HSE06 predicts that interstitial O next to interstitial O in monoclinic ZrO2 (P21/c) (charge +1, spin 1/2, about C1 symmetry, nucleus: Zr with 8 O at 2.05 to 2.83 Å, 2.83 Å from the atom with the most spin) (remark: the isotropic part lacks core polarization) has an axial ⁹¹Zr hyperfine coupling b (A∥ = a + 2b) of -2.42 MHz.

ωB97M-V/C-PCM//B3LYP-D4 with no outer waters gives [Ni(H2O)6]²⁺ + H2PO2⁻ = [Ni(H2PO2)(H2O)5]⁺ + H2O (aqueous) (ligand, in any protonation state: hypophosphite) (remark: the same calculation in ωB97M-V/SMD missed its lab check) a log10 of the binding constant at 25 °C of 11.1.

r2SCAN-D4//ωB97X-D3(BJ) predicts that the gas-phase dissociation Htfac → CF3C(OH)CHC(O)CH2 + H (parent molecule: trifluoroacetylacetone (enol)) (remark: not checked against measurements) has a bond dissociation energy at 0 K of 3.84 eV.

optB88-vdW//rev-vdW-DF2 gives the surface step BH2OC(CF3)(CHC(CF3)(O))* → BHOC(CF3)(CHC(CF3)(O))* + H* on the Rh(211) surface (remark: the same calculation in rev-vdW-DF2 missed its lab check) an activation barrier from the adsorbed reactant of 0.23 eV and an energy of the transition state relative to the gas-phase reactant of -2.57 eV.

r2SCAN on r2SCAN+rVV10 geometries gives a surface O atom (bonded to Zn, and to Mo of the adsorbate; 0.2 Å below the adsorbate-free surface's top heavy atom) beside intact adsorbed MoF6 on amorphous InGaZnO4 with 6.9 OH per nm² (coverage 0.86 per nm²) (remark: one small patch, and a learned potential made the glass; the surface is metastable, as it has a lower form; at best metastable, as a reacted form is lower; a bond of the surface opens) a Bader charge of O (ground state) of -0.96 e.

r2SCAN gives the complex formed by gallium at the silicon position and carbon at the oxygen position in alpha-quartz SiO2 (No. 154) (charge -1, C1 symmetry, atom: the defect's C, with 1 Si and 1 Ga as neighbours) a bond angle Si-C-Ga of 139 degrees.

r2SCAN+rVV10 predicts that a Pca2_1 Hf0.5Zr0.5O2 (011) slab in vacuum (7 cation layers) ([001] polar axis, Hf and Zr on alternating atomic planes, pristine surfaces) (remark: not checked against measurements; it may have no barrier to the lower form; only metastable) has a mean cation Bader charge in cation layer 7 (counted from the polarization's positive face) of 2.61 e.

RPBE//rev-vdW-DF2 gives AlH3/RuAl(100) (Al-terminated) (remark: the same calculation in rev-vdW-DF2 missed its lab check) an adsorption energy (negative if bound) of -2.03 eV and a formation energy (against Al(s) and H2(g)) of -0.73 eV.

scalar-relativistic CCSD(T) gives an isolated pair of neutral Al and Ba atoms (lowest electronic state found, head-on collision, by centre-of-mass energy) (remark: not checked against measurements) a distance of closest approach (at 1 eV) of 2.410 Å, a distance of closest approach (at 3 eV) of 2.136 Å, a distance of closest approach (at 10 eV) of 1.775 Å, a distance of closest approach (at 30 eV) of 1.458 Å, a distance of closest approach (at 100 eV) of 1.103 Å and a distance of closest approach (at 300 eV) of 0.804 Å.

PBEsol on r2SCAN geometries predicts that an Rh atom occupying an W site in amorphous W2C (sample mean, one value per site) (remark: not checked against measurements; a learned potential made the glass) has a substitution energy (against bulk Rh and bulk W) of 0.04 eV.

ωB97M-V//ωB97X-D3(BJ) predicts that the gas-phase dissociative ionization e⁻ + GeMe2(tBu) → GeMe(tBu) + CH3⁺ + 2 e⁻ (remark: not checked against measurements) has a thermochemical threshold energy at 0 K of 11.83 eV.

r2SCAN+rVV10 predicts that the polar Pca2₁ phase of HfO2 with 6.25 cat.% Cd and compensating vacancies on 3.12% of O sites (zero stress, single Hf30Cd2O62 SQS cell, homogeneous polarization switching with polar and spacer layers interchanged) has a mean travel of the anions relative to the cations of 0.539 Å and an effective charge of an anion over its travel of -1.95 e.